formula & symmetry & case & functional & remark & result & measured \\
\hline
AlGaBAs$_{3}$ & Cm, monoclinic & - & SevenNet-0 (machine-learned potential) & - & bulk modulus 74 GPa & - \\
AlVCr & I4mm, tetragonal & - & MACE-MPA-0 (machine-learned potential) & - & shear modulus (Hill average) 91.14 GPa; Young's modulus (Hill average) 229.7 GPa; elastic constant C11 268.2 GPa; elastic constant C12 109.9 GPa; elastic constant C13 104.7 GPa; elastic constant C33 261.7 GPa & - \\
SiSeS & P2/m, monoclinic & - & r2SCAN meta-GGA & - & volume 19.2 Å³/atom & - \\
TiLi$_{2}$Ag$_{2}$S$_{4}$ & Cm, monoclinic & - & MS-B86bl & doubtful: it includes the strain energy of another functional's geometry & formation energy -0.87 eV/atom & - \\
ZnBa$_{3}$Se$_{4}$ & R-3c, rhombohedral & +1.6% uniaxial strain along [0001] & r2SCAN meta-GGA & - & volume 33.1 Å³/atom & - \\
Ba2CaSb2 & P-3m1 & - & DFT (PBEsol) & - & mean electron effective mass 0.17 m_e & - \\
Zn$_{3}$Hg$_{3}$SSe$_{5}$ & P3m1, trigonal & +1.2% biaxial strain in the (0001) plane & GAM & - & energy relative to the unstrained cell 1.623 meV/atom; mean in-plane stress, positive in tension 0.895 GPa & - \\
IrYP & P-6m2, hexagonal & - & r2SCAN meta-GGA & - & elastic Debye temperature 302.1 K & - \\
HfZr3P4 & P-3m1 & +3.38% shear strain between [11-20] and [1-100] & r2SCAN meta-GGA & - & mean distance to the nearest neighbour 2.599 Å; shortest distance from P to its first shell of neighbours 2.558 Å; longest distance from P to its first shell of neighbours 2.743 Å & - \\
Al$_{5}$Co$_{2}$ & P6$_{3}$/mmc, hexagonal & - & DFT (PBEsol) & - & density of states within about 0.4 eV of the Fermi level 0.285 states/eV per atom & - \\
ZrSeTe & Cm, monoclinic & - & r2SCAN+D3(BJ) & - & volume 28.5 Å³/atom & - \\
K$_{6}$H$_{4}$ClF & C2/m, monoclinic & - & DFT (PBEsol) & - & formation energy -0.91 eV/atom & - \\
tetragonal hafnium(IV) oxide & - & -0.8% uniaxial strain along [110] & HSE06 hybrid DFT & - & lattice constant a 3.545 Å; lattice constant c 5.158 Å; density 10.78 g/cm³; mean distance to the nearest neighbour 2.050 Å; shortest distance from O to its first shell of neighbours 2.050 Å; longest distance from O to its first shell of neighbours 2.579 Å & unstrained HfO2 (phase not stated): density 10.2 g/cm³ \\
Sn$_{4}$Ge$_{2}$Se$_{3}$Te$_{3}$ & P2/m, monoclinic & -0.5% biaxial strain in the (001) plane & PET-MAD-S 1.6 (machine-learned potential) & - & volume 27.9 Å³/atom & - \\
C$_{2}$H$_{6}$Zn & P2$_{1}$/c, monoclinic & - & HSE06+D3(BJ) & - & calculated smallest direct gap 5.700 eV; hole mass (harmonic mean over directions) 1.742 m_e & - \\
VSe & P63/mmc & +2.4% uniaxial strain along [1-100], other dimensions held & DFT-LDA & not the ground state & density of states within about 0.2 eV of the Fermi level 1.081 states/eV per atom; mean Fermi velocity 2.180 10⁵ m/s; spin polarisation near the Fermi level 63.26 %; largest spin moment on one atom 2.818 μB & - \\
caesium diuranate & C2/m, monoclinic & - & r2SCAN meta-GGA & - & lattice constant a 14.58 Å; lattice constant b 4.338 Å; lattice constant c 7.554 Å; density 6.480 g/cm³; mean distance to the nearest neighbour 2.153 Å; β of the conventional cell 113.6 ° & - \\
Al$_{5}$Ga$_{3}$PAs$_{7}$ & Pm, monoclinic & +1.6% uniaxial strain along [001] & HSE06 hybrid DFT & - & longest distance from P to its first shell of neighbours 2.416 Å; mean transverse strain -0.298 % & - \\
YCu & Cmcm & - & LDA (VWN) & - & density of states within about 0.2 eV of the Fermi level 0.846 states/eV per atom; mean Fermi velocity 3.131 10⁵ m/s & - \\
Fe$_{2}$Ba$_{2}$OSe$_{2}$Br$_{2}$ & I4/mmm, tetragonal & - & CHGNet 0.3.0 (machine-learned potential) & without LO-TO splitting & highest zone-center phonon frequency 239 cm-1 & - \\
Al$_{4}$CoCu$_{5}$ & P4/mmm, tetragonal & - & DFT (PBEsol) & - & density 6.437 g/cm³; mean distance to the nearest neighbour 2.521 Å; lattice constant a 3.033 Å; lattice constant c 13.59 Å; mean distance from the Cu site to its 8 nearest neighbours 2.540 Å & - \\
scandium(III) iodide & P6$_{3}$/m, hexagonal & started as P63/m & rVV10 & - & volume 40.9 Å³/atom & - \\
VSTe & P2/m, monoclinic & - & DFT (PBEsol) & - & density of states within about 0.2 eV of the Fermi level 0.594 states/eV per atom; spin polarisation near the Fermi level -2.33 %; largest spin moment on one atom 1.055 μB & - \\
Pb$_{4}$Mn & Fmmm, orthorhombic & -1% biaxial strain in the (001) plane & r2SCAN meta-GGA & not the ground state & largest spin moment on one atom 3.919 μB; energy relative to the unstrained cell 2.204 meV/atom; mean in-plane stress, positive in tension -0.946 GPa & - \\